Calculated properties

Crystal  Symmetry  Functional  Volume by a learned potential, on a structure that it relaxed and DFT didn't [Å³ per atom]  Formation energy by a learned potential, on a structure that it relaxed and DFT didn't [eV per atom]  Energy above rivals by a learned potential, on a structure that it relaxed and DFT didn't [meV per atom]
SiONH  R3, rhombohedral  a learned potential, on a structure that the potential relaxed and DFT didn't  13.53  -1.625  46
BiSc3Te6  P-1  a learned potential, on a structure that the potential relaxed and DFT didn't  30.88  -1.073  33
InAl2BS6  P1  a learned potential, on a structure that the potential relaxed and DFT didn't  19.67  -0.942  37
Be$_{7}$Al$_{2}$Sb$_{2}$O$_{14}$  P3m1, trigonal  a learned potential, on a structure that the potential relaxed and DFT didn't  9.08  -2.762  89
Sm$_{2}$ScCoNiSi$_{3}$  Cmc2$_{1}$, orthorhombic  a learned potential, on a structure that the potential relaxed and DFT didn't  17.83  -0.744  57
SbBO$_{4}$  I$\bar{4}$, tetragonal  a learned potential, on a structure that the potential relaxed and DFT didn't  12.77  -1.842  161
magnesium hafnium oxide MgHf$_{2}$O$_{5}$  C2/c, monoclinic  a learned potential, on a structure that the potential relaxed and DFT didn't  11.41  -3.523  188
lithium indium antimonide Li$_{3}$In$_{3}$Sb$_{4}$  P$\bar{4}$3m, cubic  a learned potential, on a structure that the potential relaxed and DFT didn't  27.19  -0.250  161